DFT results

| Compound | Symmetry | Functional | Formation energy [eV per atom] |
|---|---|---|---|
| monoclinic Cu3HfSi2 | C2/m, monoclinic | DFT-r2SCAN | -0.33 |
| hexagonal Ag3Mg6Sr2 | P-62m, hexagonal | DFT-r2SCAN | -0.11 |
| monoclinic BrGeTe | C2/m, monoclinic | r2SCAN+rVV10 | -0.28 |
| orthorhombic BaRb2Sb2Sn | Pmc21, orthorhombic | r2SCAN+rVV10 | -0.73 |